DFT results

compound	space group	theory	ε1 at 633 nm	imaginary part of the dielectric constant at a wavelength of 633 nm
Pt4Cu7Au	P-3m1	r2SCAN meta-GGA	-14	15
Sc4CoGe8	Pmm2	r2SCAN meta-GGA	1.7	20
Ag4Bi3InS8	R-3m	r2SCAN meta-GGA	20	8.3
Sc3Te4	Pbam	r²SCAN+rVV10	11	7.2
CrCo3	Pmmn	r2SCAN meta-GGA	-3.6	42
Mg2MoRu	P4mm	r2SCAN meta-GGA	15	23
Na2Pd6P	Fm-3m	r2SCAN meta-GGA	-5.1	9.6
Pu3Al	Pm-3m	r2SCAN meta-GGA	-4.9	27
Ca2Rh2As	C2/c	r2SCAN meta-GGA	-0.89	17
LaRh5	Imma	r2SCAN meta-GGA	-13	31
Sn3Te2S	C2/c	r²SCAN+rVV10	6.4	45
Ba3La3MgTe8	R-3m	r²SCAN+rVV10	6.8	0.34
Sc5Mg2Cu2Ag	P4/mbm	r2SCAN meta-GGA	-4.0	14
TaRuRhGe	I-4m2	r2SCAN meta-GGA	16	25
BaIrInSn	R3m	r2SCAN meta-GGA	-6.7	12
HfTi5Ru6	Immm	r2SCAN meta-GGA	23	37
Pd2BiSb	Pbcm	r2SCAN meta-GGA	-16	14
Ni4ZnAl3	P4/mmm	r2SCAN meta-GGA	-2.6	8.4
Fe2CoAuN	P4/mmm	r2SCAN meta-GGA	2.0	17
Ti3CoAl3Si2	P-62m	r2SCAN meta-GGA	6.1	21
Mg4AgIn5	P4/mmm	r2SCAN meta-GGA	-28	31
GaAl	C2/m	r2SCAN meta-GGA	-64	17
Co2AuZn3	Cmmm	r2SCAN meta-GGA	1.2	19
Hf2Si	Pnma	r2SCAN meta-GGA	5.5	22
ScMgAu2Zn2	P-3m1	r2SCAN meta-GGA	-5.0	11
CaMg3Ag2	P63/mmc	r2SCAN meta-GGA	-17	13
YZr3Zn4	R-3m	r2SCAN meta-GGA	3.0	24
LaY2In2	Cmcm	r2SCAN meta-GGA	-5.2	23
Rb2CdPuO6	Fm-3m	r2SCAN meta-GGA	5.3	0.40
Sc2Cu2Bi	P4/mbm	r2SCAN meta-GGA	7.1	22
LaCdTl	P63/mmc	r2SCAN meta-GGA	-1.1	20
Ni2Pd2Pt	Immm	r2SCAN meta-GGA	-15	20